{"formula": "Si-O bond breaking by acid hydrolysis (H3O⁺, aqueous) in the Si(OH)F2-OSiH3 cluster model of SiO2", "case": "4 further explicit waters, etchant at 1 mol/L, associative path", "xc": "PBE0-D3(BJ)/SMD//B3LYP-D4", "remark": "this method missed its lab check; the change with temperature is unreliable; probably too high, as the hydronium must stay beside the bond", "log10 of the Eyring rate constant per bond (s⁻¹) at 80 °C and 1 M etchant": 2.1, "log10 of the Eyring rate constant per bond (s⁻¹) at 160 °C and 1 M etchant": 2.2}